Calculated properties

Calculations on the MoO2Br···HBr product complex formed by gas-phase abstraction from MoO2Br2 by atomic hydrogen (calculated as a doublet) with ωB97X-D3(BJ) yield a Mo–Br distance (bond broken in the reaction) of 2.63 Å, a Mo–Br Mayer BO (bond cleaved in the reaction) of 0.49, a H–Br separation for the bond created by the reaction of 1.44 Å and a H-Br MBO (bond formed on reaction) of 0.90. Calculations on monoclinic ZrO2 in P21/c symmetry with an Si fraction of 6.25% on the cation sites, dopants occupying neighbouring cation planes in turn, the planes normal to c of the polar phase (variable-cell relaxation to zero stress, Zr30Si2O64 supercell) with PBEsol (remark: not checked against measurements) yield an ε_∞ (mean) of 5.14. Calculations on the cubic stacking band of 4 layers on (0001) in BeO (P63mc) (for the pair of bounding faces) with PBEsol on r2SCAN geometries yield a potential energy offset for electrons across the fault, cation-face side minus anion-face side of -0.543 eV. Calculations on the reaction Ru(EtCp)2 → C14H17Ru* + H* (by C-H scission; Ru(EtCp)2 = bis(ethylcyclopentadienyl)ruthenium) at a full inhibitor layer of butanoic acid (bound by nPrCOOH → C4H7O2* + ½ H2; 6.3 per nm²) on Ru (0001), bare (10 Pa gas pressure, 1.57 nm² cell) with transition-state theory on optB88-vdW//r2SCAN+rVV10 (remark: not checked against measurements; a structure isn't fully relaxed; from a constrained structure, not a true saddle; the final products' energy is unknown; the inhibitors move aside, over an unknown barrier; with estimated vibrations) yield a common logarithm of the net per-site reaction rate in s⁻¹ at 150 °C, competition from other reactions ignored of -44.9, a common logarithm of the net per-site reaction rate in s⁻¹ at 250 °C, competition from other reactions ignored of -36.6 and a common logarithm of the net per-site reaction rate in s⁻¹ at 350 °C, competition from other reactions ignored of -30.9.